DFT results

Calculations on the (100) triclinic O8SrTi4 surface [P-1, #2] (top layer 2 O, then 2 Ti, from the bulk band edges) with r2SCAN+U yield an ionization potential (IP) of 5.25 eV.
Calculations on the (1-11) surface of SrAg2SnSe3S [P1] (ending in 2 Se over SrAg2Sn, from the bulk band edges) with HSE06 hybrid DFT yield an ionization potential (IP) of 5.07 eV.